First-principles data

crystal; symmetry; case; theory; result
cubic rhodium (Rh); Fm-3m, No. 225; Rh-site Hf impurity at the 60° dislocation (b = 1/2⟨110⟩), b = 1/2⟨110⟩, line direction ⟨110⟩, slip plane (111), defect spacing of 8.0 Å along the line; DFT (PBEsol); "bulk value of the shortest Hf bond length 2.67 Å; Lowdin charge of Hf, bulk 0.06 e"
cubic aluminum (Al); Fm-3m, No. 225; Al-site Hf impurity at the 60° dislocation (b = 1/2⟨110⟩), b = 1/2⟨110⟩, line direction ⟨110⟩, slip plane (111), defect spacing of 8.5 Å along the line; DFT (PBEsol); "bulk value of the shortest Hf bond length 2.85 Å; Lowdin charge of Hf, bulk -0.04 e"
hexagonal zirconium (Zr); P63/mmc, No. 194; Hf substituting for Zr at the I2 intrinsic stacking fault on (0001); DFT (r2SCAN); "nearest-neighbour distance of Hf at the site closest to the fault plane 3.177 Å; shortest interatomic distance to Hf at a site far from the fault 3.171 Å; relaxation volume Ω_rel in the bulk-like region distant from the fault -1.1 Å³"
hexagonal cobalt (Co); P63/mmc, No. 194; Hf substituting for Co at the basal ⟨a⟩ edge dislocation, 1/3⟨11-20⟩(0001) slip system, line direction ξ = ⟨1-100⟩, 1 defect per 8.7 Å of line length; RPBE; "shortest interatomic distance to Hf at the core 2.57 Å; net charge of Hf at the dislocation core from Löwdin population analysis -0.28 e; Hirshfeld μ(Hf), core site 0.41 μB; core-centre distance of the minimum-energy site 2.2 Å; ΔV/V (Voronoi) of its most favorable site in the clean core 5.4 %"
cubic nickel monoaluminide (NiAl); Pm-3m, No. 221; substitutional Hf on the Ni sublattice at an anti-phase boundary on (110), R = 1/2[1-11], after in-plane sliding away from the ideal structure; DFT (r2SCAN); "nearest-neighbour distance of Hf at the site closest to the fault plane 2.566 Å; QTAIM charge of Hf at a site remote from the fault 0.84 e; shortest interatomic distance to Hf at a site far from the fault 2.668 Å; relaxation volume Ω_rel in the bulk-like region distant from the fault 16.0 Å³"